orthorhombic Ca2TaO3 [Immm, No. 71], at 12 GPa by PET-OMat-S (machine-learned potential) -> volume per atom 11.6 Å³ per atom
orthorhombic K2SiAs2 [Ibam, No. 72] by DD-r2SCANH -> calculated minimum vertical band gap 2.452 eV